Within r2SCAN with HSE06 band edges, H on O's site in Si2ON2 [Cmc21] (remark: the carriers may be the host's own; this method missed its lab check on levels) is found to have a zero phonon line (hole capture at charge -1) of 3.62 eV, a relaxation energy (hole capture at charge -1) of 1.82 eV and an emission width at 300 K (hole capture at charge -1) of 0.85 eV. Within DD-RSH-CAM, Mo on Li's site in ferroelectric LiTaO3 [R3c] is found to have a zero phonon line (electron capture at charge +4) of 3.35 eV, a relaxation energy (electron capture at charge +4) of 1.25 eV, a mean phonon energy (electron capture at charge +4) of 84 meV, a lower bound on the Huang Rhys factor (electron capture at charge +4) of 14.9, a classical barrier to nonradiative capture (electron capture at charge +4) of 0.88 eV and an emission peak if radiative (electron capture at charge +4) of 2.10 eV. Within DFT-HSE06, an interstitial carbon atom (Cᵢ) in tetragonal ordered Ge₀.₂₅Si₀.₇₅ [P4̄m2, #115] (alloy with ordered site occupancies) (remark: a lower state may be missing; this method missed its lab check on levels) is found to have a zero phonon line (electron capture at charge +1) of 0.75 eV, a relaxation energy (electron capture at charge +1) of 0.10 eV, a mean phonon energy (electron capture at charge +1) of 57 meV, a lower bound on the Huang Rhys factor (electron capture at charge +1) of 1.7, a classical barrier to nonradiative capture (electron capture at charge +1) of 1.09 eV and an emission peak if radiative (electron capture at charge +1) of 0.65 eV. Interstitial W in wurtzite CdS [P63mc] was studied in r2SCAN+rVV10 with HSE06 band edges (remark: a lower state may be missing; an unsure finite-size correction; a charge may not be stable), where its zero phonon line (hole capture at charge +2) equals 1.49 eV, its relaxation energy (hole capture at charge +2) equals 0.68 eV, its mean phonon energy (hole capture at charge +2) equals 21 meV, its lower bound on the Huang Rhys factor (hole capture at charge +2) equals 31.8, its classical barrier to nonradiative capture (hole capture at charge +2) equals 0.25 eV and its emission width at 300 K (hole capture at charge +2) equals 0.45 eV. Within DFT-HSE06, a tin substitutional on magnesium (SnMg) in rutile magnesium fluoride [P4₂/mnm, #136] (remark: a charge may not be stable) is found to have a zero phonon line (electron capture at charge +1) of 4.97 eV, a relaxation energy (electron capture at charge +1) of 2.22 eV, a mean phonon energy (electron capture at charge +1) of 63 meV, a lower bound on the Huang Rhys factor (electron capture at charge +1) of 35.2, a classical barrier to nonradiative capture (electron capture at charge +1) of 0.85 eV and an emission peak if radiative (electron capture at charge +1) of 2.74 eV. Within DD-RSH-CAM, a rhodium substitutional on zirconium (RhZr) in ferroelectric orthorhombic zirconium dioxide is found to have a zero phonon line (hole capture at charge -2) of 4.06 eV, a relaxation energy (hole capture at charge -2) of 1.55 eV, a mean phonon energy (hole capture at charge -2) of 54 meV, a lower bound on the Huang Rhys factor (hole capture at charge -2) of 28.8, a classical barrier to nonradiative capture (hole capture at charge -2) of 1.02 eV and an emission peak if radiative (hole capture at charge -2) of 2.51 eV. Within r2SCAN with HSE06 band edges, a bismuth substitutional on titanium (BiTi) in anatase titania (remark: this method missed its lab check on levels) is found to have a zero phonon line (hole capture at charge -1) of 2.28 eV, a relaxation energy (hole capture at charge -1) of 0.73 eV, a mean phonon energy (hole capture at charge -1) of 76 meV, a lower bound on the Huang Rhys factor (hole capture at charge -1) of 9.5, a classical barrier to nonradiative capture (hole capture at charge -1) of 0.84 eV and an emission width at 300 K (hole capture at charge -1) of 0.58 eV. Br on N's site in alpha-Si3N4 [P31c] (on the 6c site with 3 Si neighbours at a mean 1.73 Å) was studied in DD-RSH-CAM (remark: a charge may not be stable), where its zero phonon line (hole capture at charge -1) equals 4.42 eV, its relaxation energy (hole capture at charge -1) equals 1.18 eV, its mean phonon energy (hole capture at charge -1) equals 66 meV, its lower bound on the Huang Rhys factor (hole capture at charge -1) equals 17.8, its classical barrier to nonradiative capture (hole capture at charge -1) equals 2.22 eV and its emission peak if radiative (hole capture at charge -1) equals 3.24 eV. Within r2SCAN with HSE06 band edges, an arsenic substitutional on beryllium (AsBe) in wurtzite beryllia [P6₃mc, #186] is found to have a zero phonon line (hole capture at charge 0) of 5.31 eV, a relaxation energy (hole capture at charge 0) of 1.62 eV, a mean phonon energy (hole capture at charge 0) of 78 meV, a lower bound on the Huang Rhys factor (hole capture at charge 0) of 20.7, a classical barrier to nonradiative capture (hole capture at charge 0) of 2.11 eV and an emission width at 300 K (hole capture at charge 0) of 0.88 eV. An arsenic substitutional on oxygen (AsO) in magnesium aluminum oxide spinel [Fd3̄m, #227] was studied in DD-RSH-CAM (remark: this method missed its lab check on levels), where its zero phonon line (hole capture at charge -1) equals 5.61 eV, its relaxation energy (hole capture at charge -1) equals 1.21 eV, its mean phonon energy (hole capture at charge -1) equals 78 meV, its lower bound on the Huang Rhys factor (hole capture at charge -1) equals 15.5, its classical barrier to nonradiative capture (hole capture at charge -1) equals 3.98 eV and its emission peak if radiative (hole capture at charge -1) equals 4.39 eV. An interstitial silver atom (Agᵢ) in A-lanthana was studied in DD-RSH-CAM (remark: a lower state may be missing; a charge may not be stable; this method missed its lab check on levels), where its zero phonon line (electron capture at charge +2) equals 5.00 eV, its relaxation energy (electron capture at charge +2) equals 1.24 eV, its mean phonon energy (electron capture at charge +2) equals 55 meV, its lower bound on the Huang Rhys factor (electron capture at charge +2) equals 22.7, its classical barrier to nonradiative capture (electron capture at charge +2) equals 2.83 eV and its emission peak if radiative (electron capture at charge +2) equals 3.75 eV. A gold substitutional on carbon (AuC) in 4H-silicon carbide (lattice site of multiplicity 2 and Wyckoff letter b, bonded to 4 Si, bond lengths averaging 1.88 Å) was studied in DD-RSH-CAM, where its zero phonon line (hole capture at charge +1) equals 1.75 eV, its relaxation energy (hole capture at charge +1) equals 0.26 eV, its mean phonon energy (hole capture at charge +1) equals 78 meV, its lower bound on the Huang Rhys factor (hole capture at charge +1) equals 3.3, its classical barrier to nonradiative capture (hole capture at charge +1) equals 2.17 eV and its emission peak if radiative (hole capture at charge +1) equals 1.49 eV. Within DD-RSH-CAM, Rh on C's site in C [Fd-3m] is found to have a zero phonon line (hole capture at charge 0) of 3.12 eV, a relaxation energy (hole capture at charge 0) of 0.33 eV, a mean phonon energy (hole capture at charge 0) of 94 meV, a lower bound on the Huang Rhys factor (hole capture at charge 0) of 3.6, a classical barrier to nonradiative capture (hole capture at charge 0) of 5.79 eV and an emission peak if radiative (hole capture at charge 0) of 2.78 eV. An interstitial ruthenium atom (Ruᵢ) in ceria (cerium dioxide) [Fm3̄m, #225] was studied in r2SCAN with HSE06 band edges (remark: a lower state may be missing; an unsure finite-size correction; a charge may not be stable), where its zero phonon line (hole capture at charge +3) equals 2.01 eV, its relaxation energy (hole capture at charge +3) equals 1.12 eV, its mean phonon energy (hole capture at charge +3) equals 39 meV, its lower bound on the Huang Rhys factor (hole capture at charge +3) equals 29.1, its classical barrier to nonradiative capture (hole capture at charge +3) equals 0.17 eV and its emission width at 300 K (hole capture at charge +3) equals 0.62 eV. Ba on Ga's site in wurtzite GaN [P63mc] was studied in r2SCAN with HSE06 band edges (remark: this method missed its lab check on levels), where its zero phonon line (electron capture at charge 0) equals 2.02 eV, its relaxation energy (electron capture at charge 0) equals 0.60 eV, its mean phonon energy (electron capture at charge 0) equals 46 meV, its classical barrier to nonradiative capture (electron capture at charge 0) equals 0.85 eV and its emission width at 300 K (electron capture at charge 0) equals 0.46 eV. A molybdenum substitutional on germanium (MoGe) in quartz-type germania was studied in DD-RSH-CAM, where its zero phonon line (electron capture at charge +2) equals 4.74 eV, its relaxation energy (electron capture at charge +2) equals 1.27 eV, its mean phonon energy (electron capture at charge +2) equals 114 meV, its lower bound on the Huang Rhys factor (electron capture at charge +2) equals 11.1, its classical barrier to nonradiative capture (electron capture at charge +2) equals 2.38 eV and its emission peak if radiative (electron capture at charge +2) equals 3.47 eV. C on Hf's site in HfZrO4 [P-1] (an ordered alloy) was studied in r2SCAN with HSE06 band edges (remark: a charge may not be stable), where its zero phonon line (hole capture at charge -1) equals 4.34 eV, its relaxation energy (hole capture at charge -1) equals 2.03 eV, its mean phonon energy (hole capture at charge -1) equals 94 meV, its lower bound on the Huang Rhys factor (hole capture at charge -1) equals 21.5, its classical barrier to nonradiative capture (hole capture at charge -1) equals 0.66 eV and its emission width at 300 K (hole capture at charge -1) equals 1.06 eV. Within DFT-HSE06, Mn on Sn's site in rutile SnO2 [P42/mnm] (remark: this method missed its lab check on levels) is found to have a zero phonon line (hole capture at charge -1) of 2.34 eV, a relaxation energy (hole capture at charge -1) of 1.04 eV, a mean phonon energy (hole capture at charge -1) of 68 meV, a lower bound on the Huang Rhys factor (hole capture at charge -1) of 15.3, a classical barrier to nonradiative capture (hole capture at charge -1) of 0.41 eV and an emission peak if radiative (hole capture at charge -1) of 1.30 eV. Within r2SCAN with HSE06 band edges, a phosphorus substitutional on aluminum (PAl) in monoclinic Al₃YN₄ [Cm, #8] (ordered alloy, Wyckoff position 2a, coordinated by 4 N at an average distance of 1.96 Å) (remark: a charge may not be stable) is found to have a zero phonon line (hole capture at charge -3) of 3.46 eV, a relaxation energy (hole capture at charge -3) of 1.30 eV, a mean phonon energy (hole capture at charge -3) of 39 meV, a lower bound on the Huang Rhys factor (hole capture at charge -3) of 33.3, a classical barrier to nonradiative capture (hole capture at charge -3) of 0.90 eV and an emission width at 300 K (hole capture at charge -3) of 0.66 eV. Within DD-RSH-CAM, an arsenic substitutional on carbon (AsC) in orthorhombic silicon carbodiimide nitride [Aea2, #41] (remark: a lower state may be missing; this method missed its lab check on levels) is found to have a zero phonon line (electron capture at charge 0) of 4.58 eV, a relaxation energy (electron capture at charge 0) of 0.79 eV, a mean phonon energy (electron capture at charge 0) of 100 meV, a lower bound on the Huang Rhys factor (electron capture at charge 0) of 7.9, a classical barrier to nonradiative capture (electron capture at charge 0) of 4.57 eV and an emission peak if radiative (electron capture at charge 0) of 3.79 eV. Within r2SCAN with HSE06 band edges, a nickel substitutional on aluminum (NiAl) in aluminum nitride (remark: this method missed its lab check on levels) is found to have a zero phonon line (electron capture at charge 0) of 2.94 eV, a relaxation energy (electron capture at charge 0) of 0.63 eV, a mean phonon energy (electron capture at charge 0) of 86 meV, a lower bound on the Huang Rhys factor (electron capture at charge 0) of 7.3, a classical barrier to nonradiative capture (electron capture at charge 0) of 2.15 eV and an emission width at 300 K (electron capture at charge 0) of 0.57 eV. An interstitial tungsten atom (Wᵢ) in zinc telluride was studied in r2SCAN+rVV10 with HSE06 band edges (remark: a lower state may be missing), where its zero phonon line (hole capture at charge 0) equals 1.37 eV, its relaxation energy (hole capture at charge 0) equals 0.20 eV, its mean phonon energy (hole capture at charge 0) equals 17 meV, its lower bound on the Huang Rhys factor (hole capture at charge 0) equals 12.2, its classical barrier to nonradiative capture (hole capture at charge 0) equals 1.65 eV and its emission width at 300 K (hole capture at charge 0) equals 0.25 eV. A zinc substitutional on germanium (ZnGe) in alpha-germanium monoselenide was studied in r2SCAN+rVV10 with HSE06 band edges, where its zero phonon line (hole capture at charge -2) equals 0.93 eV, its relaxation energy (hole capture at charge -2) equals 0.30 eV, its mean phonon energy (hole capture at charge -2) equals 13 meV, its lower bound on the Huang Rhys factor (hole capture at charge -2) equals 23.5, its classical barrier to nonradiative capture (hole capture at charge -2) equals 0.32 eV and its emission width at 300 K (hole capture at charge -2) equals 0.30 eV. A cobalt substitutional on molybdenum (CoMo) in 2H-molybdenum disulphide was studied in DFT-HSE06 (remark: this method missed its lab check on levels), where its zero phonon line (hole capture at charge -2) equals 1.00 eV, its relaxation energy (hole capture at charge -2) equals 0.04 eV, its emission peak if radiative (hole capture at charge -2) equals 0.95 eV and its emission width at 300 K (hole capture at charge -2) equals 0.11 eV.